Computed values

Q: What does DFT (r2SCAN) give for HfZr2Al (P4/mmm)?
A: The states at the Fermi level per eV per atom of its element (Hf 5d) is 0.68, the states at the Fermi level per eV per atom of its element (Zr 4d) is 0.85 and the states at the Fermi level per eV per atom of its element (Al 3p) is 0.21.

Task: estimate the DFT (r2SCAN) result for La2YZnO (P4/mmm).
Answer: plasma frequency 4.09 eV, rms Fermi velocity 4.69 ×10⁵ m/s, resistivity times mean free path 14.3 ×10⁻¹⁶ Ω m², lowest plasma frequency 4.03 eV, highest plasma frequency 4.12 eV and resistivity times mean free path along best axis 14.1 ×10⁻¹⁶ Ω m²